diamond-cubic Ge in Fd-3m, interstitial Ni, in its lowest form at each charge; hybrid DFT (HSE06); hydrostatic strain-induced shift in formation energy for charge state q = 0 at ΔV/V = -1.5%: 48 meV; hydrostatic strain-induced shift in formation energy for charge state q = 0 at ΔV/V = +1.5%: -44 meV; strain-induced change in formation energy of the defect in charge state 0, most favourable orientation, (001) biaxial strain of -2%: 84 meV; strain-induced change in formation energy of the defect in charge state 0, most favourable orientation, (001) biaxial strain of +2%: -77 meV; E_form(ε = -1%) − E_form(ε = 0), uniaxial σ ∥ [110], q = 0, lowest-energy orientation: 12 meV; E_form(ε = +1%) − E_form(ε = 0), uniaxial σ ∥ [110], q = 0, lowest-energy orientation: -29 meV
CaF2-type NiSi₂, P-for-Ni substitution; DFT (PBEsol) (remark: not checked against measurements); hydrostatic strain-induced shift in formation energy at ΔV/V = -1.5%: 128 meV; hydrostatic strain-induced shift in formation energy at ΔV/V = +1.5%: -127 meV; formation energy shift under -2% in-plane biaxial strain on (001): 259 meV; formation energy shift under +2% in-plane biaxial strain on (001): 34 meV; formation energy change ΔE_form (uniaxial stress ∥ [100], -1% strain): 30 meV; formation energy change ΔE_form (uniaxial stress ∥ [100], +1% strain): 2 meV
B2 AlRu in #221, Cu-for-Al substitution; DFT (PBEsol) (remark: not checked against measurements); hydrostatic strain-induced shift in formation energy at ΔV/V = -1.5%: -31 meV; hydrostatic strain-induced shift in formation energy at ΔV/V = +1.5%: 30 meV; formation energy shift under -2% in-plane biaxial strain on (001): -58 meV; formation energy shift under +2% in-plane biaxial strain on (001): 29 meV; formation energy change ΔE_form (uniaxial stress ∥ [100], -1% strain): -9 meV; formation energy change ΔE_form (uniaxial stress ∥ [100], +1% strain): 6 meV
fcc Ni, vacancy; RPBE (remark: this method missed its lab check); hydrostatic strain-induced shift in formation energy at ΔV/V = -1.5%: -68 meV; hydrostatic strain-induced shift in formation energy at ΔV/V = +1.5%: 60 meV; formation energy shift under -2% in-plane biaxial strain on (111): -154 meV; formation energy shift under +2% in-plane biaxial strain on (111): 95 meV; formation energy change ΔE_form (uniaxial stress ∥ [100], -1% strain): -15 meV; formation energy change ΔE_form (uniaxial stress ∥ [100], +1% strain): 10 meV
fcc Rh, substitutional Zn; DFT (PBEsol) (remark: this method missed its lab check); hydrostatic strain-induced shift in formation energy at ΔV/V = -1.5%: -7 meV; hydrostatic strain-induced shift in formation energy at ΔV/V = +1.5%: 2 meV; formation energy shift under -2% in-plane biaxial strain on (111): -38 meV; formation energy shift under +2% in-plane biaxial strain on (111): -18 meV; formation energy change ΔE_form (uniaxial stress ∥ [100], -1% strain): -4 meV; formation energy change ΔE_form (uniaxial stress ∥ [100], +1% strain): -2 meV
zinc blende GaAs, interstitial O atom, most favourable atomic arrangement for each defect charge; hybrid DFT (HSE06); hydrostatic strain-induced shift in formation energy for charge state q = 0 at ΔV/V = -1.5%: 92 meV; hydrostatic strain-induced shift in formation energy for charge state q = 0 at ΔV/V = +1.5%: -90 meV; strain-induced change in formation energy of the defect in charge state 0, most favourable orientation, (001) biaxial strain of -2%: 130 meV; E_form(ε = -1%) − E_form(ε = 0), uniaxial σ ∥ [110], q = 0, lowest-energy orientation: -3 meV
β-Si₃N₄ in #176, Se-for-N substitution, most favourable atomic arrangement for each defect charge; hybrid DFT (HSE06) (remark: a doubtful state; not checked against measurements); ΔE_f (q = -1, E_F = E_VBM) at a hydrostatic volume change ΔV/V_0 = -1.5%: 305 meV; ΔE_f (q = -1, E_F = E_VBM) at a hydrostatic volume change ΔV/V_0 = +1.5%: -310 meV; change in defect formation energy at +2% biaxial strain in the (001) plane for charge state -1, with the Fermi level at the VBM: -965 meV; formation energy at -1% strain under [100] uniaxial stress relative to the unstrained crystal, charge state -1, energetically most favourable orientation, Fermi level at the valence band maximum: 74 meV; formation energy at +1% strain under [100] uniaxial stress relative to the unstrained crystal, charge state -1, energetically most favourable orientation, Fermi level at the valence band maximum: -198 meV
rock salt TiN, Cl-for-N substitution; DFT (PBEsol) (remark: not checked against measurements); hydrostatic strain-induced shift in formation energy at ΔV/V = -1.5%: 318 meV; hydrostatic strain-induced shift in formation energy at ΔV/V = +1.5%: -314 meV; formation energy shift under -2% in-plane biaxial strain on (001): 719 meV; formation energy shift under +2% in-plane biaxial strain on (001): -634 meV; formation energy change ΔE_form (uniaxial stress ∥ [100], -1% strain): 147 meV; formation energy change ΔE_form (uniaxial stress ∥ [100], +1% strain): -133 meV
bixbyite In₂O₃, Ca-for-In substitution, most favourable atomic arrangement for each defect charge; hybrid DFT (HSE06) (remark: not checked against measurements); ΔE_f (q = -1, E_F = E_VBM) at a hydrostatic volume change ΔV/V_0 = -1.5%: 91 meV; ΔE_f (q = -1, E_F = E_VBM) at a hydrostatic volume change ΔV/V_0 = +1.5%: -91 meV; strain-induced change in formation energy of the defect in charge state -1 with the Fermi level at the valence band maximum, most favourable orientation, (001) biaxial strain of -2%: 77 meV; strain-induced change in formation energy of the defect in charge state -1 with the Fermi level at the valence band maximum, most favourable orientation, (001) biaxial strain of +2%: -166 meV; formation energy at -1% strain under [110] uniaxial stress relative to the unstrained crystal, charge state -1, energetically most favourable orientation, Fermi level at the valence band maximum: 10 meV; formation energy at +1% strain under [110] uniaxial stress relative to the unstrained crystal, charge state -1, energetically most favourable orientation, Fermi level at the valence band maximum: -31 meV
fluorite-type CoSi2 in Fm-3m, Ti on Co's site; DFT (PBEsol) (remark: not checked against measurements); hydrostatic strain-induced shift in formation energy at ΔV/V = -1.5%: 186 meV; hydrostatic strain-induced shift in formation energy at ΔV/V = +1.5%: -184 meV; change in defect formation energy at -2% biaxial strain in the (001) plane, most favorable orientation: -69 meV; change in defect formation energy at +2% biaxial strain in the (001) plane, most favorable orientation: -689 meV; E_form(ε = -1%) − E_form(ε = 0), uniaxial σ ∥ [100], lowest-energy orientation: -135 meV; E_form(ε = +1%) − E_form(ε = 0), uniaxial σ ∥ [100], lowest-energy orientation: -110 meV
diamond cubic Si in Fd-3m, interstitial F next to interstitial O, in its lowest form at each charge; hybrid DFT (HSE06); ΔE_f (q = -1, E_F = E_VBM) at a hydrostatic volume change ΔV/V_0 = -1.5%: 132 meV; ΔE_f (q = -1, E_F = E_VBM) at a hydrostatic volume change ΔV/V_0 = +1.5%: -129 meV; strain-induced change in formation energy of the defect in charge state -1 with the Fermi level at the valence band maximum, most favourable orientation, (001) biaxial strain of -2%: 124 meV; strain-induced change in formation energy of the defect in charge state -1 with the Fermi level at the valence band maximum, most favourable orientation, (001) biaxial strain of +2%: -386 meV; formation energy at -1% strain under [110] uniaxial stress relative to the unstrained crystal, charge state -1, energetically most favourable orientation, Fermi level at the valence band maximum: -81 meV; formation energy at +1% strain under [110] uniaxial stress relative to the unstrained crystal, charge state -1, energetically most favourable orientation, Fermi level at the valence band maximum: -149 meV
monoclinic HfO₂, interstitial F atom, most favourable atomic arrangement for each defect charge; hybrid DFT (HSE06) (remark: not checked against measurements); ΔE_f (q = -1, E_F = E_VBM) at a hydrostatic volume change ΔV/V_0 = -1.5%: 72 meV; ΔE_f (q = -1, E_F = E_VBM) at a hydrostatic volume change ΔV/V_0 = +1.5%: -50 meV; change in defect formation energy at -2% biaxial strain in the (001) plane for charge state -1, with the Fermi level at the VBM: 73 meV; formation energy change ΔE_form at the VBM for defect charge -1 (uniaxial stress ∥ [100], -1% strain): 12 meV; formation energy change ΔE_form at the VBM for defect charge -1 (uniaxial stress ∥ [100], +1% strain): -28 meV
ordered Hf₀.₅Zr₀.₅O₂ in #7, O interstitial, ordered alloy, ground-state structure in each charge state; hybrid DFT (HSE06) (remark: not checked against measurements); ΔE_f (q = -2, E_F = E_VBM) at a hydrostatic volume change ΔV/V_0 = -1.5%: 137 meV; ΔE_f (q = -2, E_F = E_VBM) at a hydrostatic volume change ΔV/V_0 = +1.5%: -139 meV; change in defect formation energy at -2% biaxial strain in the (001) plane for charge state -2, with the Fermi level at the VBM: -78 meV; change in defect formation energy at +2% biaxial strain in the (001) plane for charge state -2, with the Fermi level at the VBM: -74 meV; formation energy change ΔE_form at the VBM for defect charge -2 (uniaxial stress ∥ [100], -1% strain): -46 meV; formation energy change ΔE_form at the VBM for defect charge -2 (uniaxial stress ∥ [100], +1% strain): 25 meV
α-Al₂O₃, Cu-for-Al substitution, most favourable atomic arrangement for each defect charge; hybrid DFT (HSE06) (remark: the supercell may bias an open shell's anisotropy; not checked against measurements); ΔE_f (q = -1, E_F = E_VBM) at a hydrostatic volume change ΔV/V_0 = -1.5%: 126 meV; ΔE_f (q = -1, E_F = E_VBM) at a hydrostatic volume change ΔV/V_0 = +1.5%: -125 meV; change in defect formation energy at -2% biaxial strain in the (001) plane for charge state -1, with the Fermi level at the VBM: 217 meV; change in defect formation energy at +2% biaxial strain in the (001) plane for charge state -1, with the Fermi level at the VBM: -444 meV; formation energy at -1% strain under [100] uniaxial stress relative to the unstrained crystal, charge state -1, energetically most favourable orientation, Fermi level at the valence band maximum: 13 meV; formation energy at +1% strain under [100] uniaxial stress relative to the unstrained crystal, charge state -1, energetically most favourable orientation, Fermi level at the valence band maximum: -104 meV
bcc W, substitutional Sb; DFT (PBEsol) (remark: this method missed its lab check); hydrostatic strain-induced shift in formation energy at ΔV/V = -1.5%: 100 meV; hydrostatic strain-induced shift in formation energy at ΔV/V = +1.5%: -103 meV; formation energy shift under -2% in-plane biaxial strain on (110): 134 meV; formation energy shift under +2% in-plane biaxial strain on (110): -185 meV; formation energy change ΔE_form (uniaxial stress ∥ [100], -1% strain): 20 meV; formation energy change ΔE_form (uniaxial stress ∥ [100], +1% strain): -40 meV
L12 Al3Sc in Pm-3m, Ni on Al's site; DFT (PBEsol) (remark: not checked against measurements); hydrostatic strain-induced shift in formation energy at ΔV/V = -1.5%: -53 meV; hydrostatic strain-induced shift in formation energy at ΔV/V = +1.5%: 51 meV; change in defect formation energy at -2% biaxial strain in the (001) plane, most favorable orientation: -144 meV; change in defect formation energy at +2% biaxial strain in the (001) plane, most favorable orientation: 55 meV; E_form(ε = -1%) − E_form(ε = 0), uniaxial σ ∥ [100], lowest-energy orientation: -43 meV; E_form(ε = +1%) − E_form(ε = 0), uniaxial σ ∥ [100], lowest-energy orientation: 12 meV
wurtzite AlN in #186, defect pair of a Ti-for-Al substitution and an interstitial H atom, most favourable atomic arrangement for each defect charge; hybrid DFT (HSE06) (remark: not checked against measurements); hydrostatic strain-induced shift in formation energy for charge state q = 0 at ΔV/V = -1.5%: 110 meV; hydrostatic strain-induced shift in formation energy for charge state q = 0 at ΔV/V = +1.5%: -107 meV; strain-induced shift in formation energy under -2% in-plane biaxial strain on (001), charge state q = 0: 174 meV; strain-induced shift in formation energy under +2% in-plane biaxial strain on (001), charge state q = 0: -197 meV; E_form(ε = -1%) − E_form(ε = 0), uniaxial σ ∥ [100], q = 0, lowest-energy orientation: 25 meV; E_form(ε = +1%) − E_form(ε = 0), uniaxial σ ∥ [100], q = 0, lowest-energy orientation: -38 meV
monoclinic Ga₂O₃, O interstitial, most favourable atomic arrangement for each defect charge; hybrid DFT (HSE06) (remark: not checked against measurements); ΔE_f (q = -2, E_F = E_VBM) at a hydrostatic volume change ΔV/V_0 = -1.5%: 167 meV; ΔE_f (q = -2, E_F = E_VBM) at a hydrostatic volume change ΔV/V_0 = +1.5%: -165 meV; formation energy change ΔE_form at the VBM for defect charge -2 (uniaxial stress ∥ [100], -1% strain): -99 meV; formation energy change ΔE_form at the VBM for defect charge -2 (uniaxial stress ∥ [100], +1% strain): 98 meV
Si2N2O in Cmc21, O on N's site next to a vacancy of N, in its lowest form at each charge; hybrid DFT (HSE06) (remark: not checked against measurements); ΔE_f (q = -2, E_F = E_VBM) at a hydrostatic volume change ΔV/V_0 = -1.5%: 103 meV; ΔE_f (q = -2, E_F = E_VBM) at a hydrostatic volume change ΔV/V_0 = +1.5%: -89 meV; change in defect formation energy at -2% biaxial strain in the (001) plane for charge state -2, with the Fermi level at the VBM: 275 meV; change in defect formation energy at +2% biaxial strain in the (001) plane for charge state -2, with the Fermi level at the VBM: -204 meV; formation energy change ΔE_form at the VBM for defect charge -2 (uniaxial stress ∥ [100], -1% strain): 16 meV; formation energy change ΔE_form at the VBM for defect charge -2 (uniaxial stress ∥ [100], +1% strain): -34 meV
A-La₂O₃, O interstitial, most favourable atomic arrangement for each defect charge; hybrid DFT (HSE06) (remark: not checked against measurements); ΔE_f (q = -2, E_F = E_VBM) at a hydrostatic volume change ΔV/V_0 = -1.5%: 113 meV; ΔE_f (q = -2, E_F = E_VBM) at a hydrostatic volume change ΔV/V_0 = +1.5%: -122 meV; change in defect formation energy at -2% biaxial strain in the (001) plane for charge state -2, with the Fermi level at the VBM: 258 meV; change in defect formation energy at +2% biaxial strain in the (001) plane for charge state -2, with the Fermi level at the VBM: -460 meV; formation energy at -1% strain under [100] uniaxial stress relative to the unstrained crystal, charge state -2, energetically most favourable orientation, Fermi level at the valence band maximum: -40 meV; formation energy at +1% strain under [100] uniaxial stress relative to the unstrained crystal, charge state -2, energetically most favourable orientation, Fermi level at the valence band maximum: -59 meV
rutile SnO₂ in #136, Mn-for-Sn substitution, most favourable atomic arrangement for each defect charge; hybrid DFT (HSE06) (remark: the supercell may bias an open shell's anisotropy; a doubtful electronic state; not checked against measurements); ΔE_f (q = -1, E_F = E_VBM) at a hydrostatic volume change ΔV/V_0 = -1.5%: -56 meV; ΔE_f (q = -1, E_F = E_VBM) at a hydrostatic volume change ΔV/V_0 = +1.5%: 14 meV; change in defect formation energy at -2% biaxial strain in the (001) plane for charge state -1, with the Fermi level at the VBM: -147 meV; change in defect formation energy at +2% biaxial strain in the (001) plane for charge state -1, with the Fermi level at the VBM: -123 meV; formation energy change ΔE_form at the VBM for defect charge -1 (uniaxial stress ∥ [100], -1% strain): -4 meV; formation energy change ΔE_form at the VBM for defect charge -1 (uniaxial stress ∥ [100], +1% strain): -11 meV
α-GaN, Hg-for-Ga substitution, most favourable atomic arrangement for each defect charge; hybrid DFT (HSE06) (remark: not checked against measurements); ΔE_f (q = +1, E_F = E_VBM) at a hydrostatic volume change ΔV/V_0 = -1.5%: 196 meV; ΔE_f (q = +1, E_F = E_VBM) at a hydrostatic volume change ΔV/V_0 = +1.5%: -193 meV; change in defect formation energy at -2% biaxial strain in the (001) plane for charge state +1, with the Fermi level at the VBM: 510 meV; change in defect formation energy at +2% biaxial strain in the (001) plane for charge state +1, with the Fermi level at the VBM: -375 meV; formation energy at -1% strain under [100] uniaxial stress relative to the unstrained crystal, charge state +1, energetically most favourable orientation, Fermi level at the valence band maximum: 88 meV; formation energy at +1% strain under [100] uniaxial stress relative to the unstrained crystal, charge state +1, energetically most favourable orientation, Fermi level at the valence band maximum: -98 meV
α-quartz SiO2 in P3221, P on Si's site next to interstitial H, in its lowest form at each charge; hybrid DFT (HSE06) (remark: not checked against measurements); hydrostatic strain-induced shift in formation energy for charge state q = 0 at ΔV/V = -1.5%: 8 meV; hydrostatic strain-induced shift in formation energy for charge state q = 0 at ΔV/V = +1.5%: -6 meV; strain-induced shift in formation energy under -2% in-plane biaxial strain on (001), charge state q = 0: 6 meV; E_form(ε = -1%) − E_form(ε = 0), uniaxial σ ∥ [100], q = 0, lowest-energy orientation: -29 meV; E_form(ε = +1%) − E_form(ε = 0), uniaxial σ ∥ [100], q = 0, lowest-energy orientation: -33 meV
3C-SiC, S-for-C substitution, most favourable atomic arrangement for each defect charge; hybrid DFT (HSE06) (remark: not checked against measurements); ΔE_f (q = +2, E_F = E_VBM) at a hydrostatic volume change ΔV/V_0 = -1.5%: 208 meV; ΔE_f (q = +2, E_F = E_VBM) at a hydrostatic volume change ΔV/V_0 = +1.5%: -202 meV; change in defect formation energy at -2% biaxial strain in the (001) plane for charge state +2, with the Fermi level at the VBM: 537 meV; change in defect formation energy at +2% biaxial strain in the (001) plane for charge state +2, with the Fermi level at the VBM: -61 meV; formation energy change ΔE_form at the VBM for defect charge +2 (uniaxial stress ∥ [110], -1% strain): 235 meV; formation energy change ΔE_form at the VBM for defect charge +2 (uniaxial stress ∥ [110], +1% strain): -16 meV
rock salt TiC, vacant Ti site; DFT (PBEsol) (remark: not checked against measurements); hydrostatic strain-induced shift in formation energy at ΔV/V = -1.5%: -30 meV; hydrostatic strain-induced shift in formation energy at ΔV/V = +1.5%: 18 meV; formation energy shift under -2% in-plane biaxial strain on (001): -152 meV; formation energy shift under +2% in-plane biaxial strain on (001): -32 meV; formation energy change ΔE_form (uniaxial stress ∥ [100], -1% strain): -23 meV; formation energy change ΔE_form (uniaxial stress ∥ [100], +1% strain): -2 meV
Cu₂O in #224, interstitial H atom, most favourable atomic arrangement for each defect charge; hybrid DFT (HSE06) (remark: not checked against measurements); ΔE_f (q = +1, E_F = E_VBM) at a hydrostatic volume change ΔV/V_0 = -1.5%: 92 meV; ΔE_f (q = +1, E_F = E_VBM) at a hydrostatic volume change ΔV/V_0 = +1.5%: -118 meV; strain-induced change in formation energy of the defect in charge state +1 with the Fermi level at the valence band maximum, most favourable orientation, (001) biaxial strain of -2%: 79 meV; strain-induced change in formation energy of the defect in charge state +1 with the Fermi level at the valence band maximum, most favourable orientation, (001) biaxial strain of +2%: 4 meV; formation energy at -1% strain under [110] uniaxial stress relative to the unstrained crystal, charge state +1, energetically most favourable orientation, Fermi level at the valence band maximum: 22 meV; formation energy at +1% strain under [110] uniaxial stress relative to the unstrained crystal, charge state +1, energetically most favourable orientation, Fermi level at the valence band maximum: -1 meV
Ag in #225, substitutional W; DFT (PBEsol) (remark: this method missed its lab check); hydrostatic strain-induced shift in formation energy at ΔV/V = -1.5%: -8 meV; hydrostatic strain-induced shift in formation energy at ΔV/V = +1.5%: 10 meV; formation energy shift under +2% in-plane biaxial strain on (111): 36 meV; formation energy change ΔE_form (uniaxial stress ∥ [100], -1% strain): -2 meV; formation energy change ΔE_form (uniaxial stress ∥ [100], +1% strain): -1 meV
ZnGaInO₄ in #10, vacant Ga site, ordered cation sublattice, most stable configuration taken separately for each charge state; hybrid DFT (HSE06) (remark: not checked against measurements); ΔE_f (q = -3, E_F = E_VBM) at a hydrostatic volume change ΔV/V_0 = -1.5%: 66 meV; ΔE_f (q = -3, E_F = E_VBM) at a hydrostatic volume change ΔV/V_0 = +1.5%: -101 meV; change in defect formation energy at -2% biaxial strain in the (001) plane for charge state -3, with the Fermi level at the VBM: 482 meV; change in defect formation energy at +2% biaxial strain in the (001) plane for charge state -3, with the Fermi level at the VBM: -607 meV; formation energy change ΔE_form at the VBM for defect charge -3 (uniaxial stress ∥ [100], -1% strain): 45 meV; formation energy change ΔE_form at the VBM for defect charge -3 (uniaxial stress ∥ [100], +1% strain): -55 meV
B2 NiAl in Pm-3m, Ta on Ni's site; DFT (PBEsol) (remark: not checked against measurements); hydrostatic strain-induced shift in formation energy at ΔV/V = -1.5%: 197 meV; hydrostatic strain-induced shift in formation energy at ΔV/V = +1.5%: -189 meV; formation energy shift under -2% in-plane biaxial strain on (001): 68 meV; formation energy shift under +2% in-plane biaxial strain on (001): -276 meV; formation energy change ΔE_form (uniaxial stress ∥ [100], -1% strain): 17 meV; formation energy change ΔE_form (uniaxial stress ∥ [100], +1% strain): -38 meV
zinc blende Si₀.₅Ge₀.₅, Mn-for-Si substitution, ordered alloy, ground-state structure in each charge state; hybrid DFT (HSE06) (remark: not checked against measurements); ΔE_f (q = -2, E_F = E_VBM) at a hydrostatic volume change ΔV/V_0 = -1.5%: 70 meV; ΔE_f (q = -2, E_F = E_VBM) at a hydrostatic volume change ΔV/V_0 = +1.5%: -72 meV; strain-induced change in formation energy of the defect in charge state -2 with the Fermi level at the valence band maximum, most favourable orientation, (001) biaxial strain of -2%: -98 meV; strain-induced change in formation energy of the defect in charge state -2 with the Fermi level at the valence band maximum, most favourable orientation, (001) biaxial strain of +2%: -490 meV; formation energy at -1% strain under [110] uniaxial stress relative to the unstrained crystal, charge state -2, energetically most favourable orientation, Fermi level at the valence band maximum: -116 meV; formation energy at +1% strain under [110] uniaxial stress relative to the unstrained crystal, charge state -2, energetically most favourable orientation, Fermi level at the valence band maximum: -116 meV
ZrSiO₄ in #141, defect pair of a F-for-O substitution and an interstitial H atom, most favourable atomic arrangement for each defect charge; hybrid DFT (HSE06) (remark: not checked against measurements); hydrostatic strain-induced shift in formation energy for charge state q = 0 at ΔV/V = -1.5%: 44 meV; hydrostatic strain-induced shift in formation energy for charge state q = 0 at ΔV/V = +1.5%: -59 meV; strain-induced shift in formation energy under -2% in-plane biaxial strain on (001), charge state q = 0: -6 meV; strain-induced shift in formation energy under +2% in-plane biaxial strain on (001), charge state q = 0: -24 meV; E_form(ε = -1%) − E_form(ε = 0), uniaxial σ ∥ [100], q = 0, lowest-energy orientation: -8 meV; E_form(ε = +1%) − E_form(ε = 0), uniaxial σ ∥ [100], q = 0, lowest-energy orientation: -13 meV
cubic BAs, C-for-As substitution, most favourable atomic arrangement for each defect charge; hybrid DFT (HSE06) (remark: not checked against measurements); ΔE_f (q = -1, E_F = E_VBM) at a hydrostatic volume change ΔV/V_0 = -1.5%: -237 meV; ΔE_f (q = -1, E_F = E_VBM) at a hydrostatic volume change ΔV/V_0 = +1.5%: 228 meV; change in defect formation energy at -2% biaxial strain in the (001) plane for charge state -1, with the Fermi level at the VBM: -601 meV; change in defect formation energy at +2% biaxial strain in the (001) plane for charge state -1, with the Fermi level at the VBM: 257 meV; formation energy change ΔE_form at the VBM for defect charge -1 (uniaxial stress ∥ [110], -1% strain): -189 meV; formation energy change ΔE_form at the VBM for defect charge -1 (uniaxial stress ∥ [110], +1% strain): 65 meV